Simulation summary

C13H10N4O (P-1) by r2SCAN+rVV10 → CBM effective mass 2.40 mₑ
ordered Li2Te0.5S0.5 (P4/mmm) by r²SCAN → CBM effective mass 0.39 mₑ
gamma′-V2O5 by r²SCAN → CBM effective mass 1.80 mₑ
C13H13NO5 (Pc) by r2SCAN+rVV10 → CBM effective mass 8.60 mₑ
LaMoBO6 (P2_1/c) by r²SCAN → CBM effective mass 6.30 mₑ
K2MnGeTe4 (I-42m) by r2SCAN+rVV10 → CBM effective mass 0.39 mₑ
ordered Rb0.4Li0.6I (C2/m) by r2SCAN+rVV10 → CBM effective mass 0.32 mₑ
C16H19BrN2O2 (P2_1) by r2SCAN+rVV10 → CBM effective mass 4.90 mₑ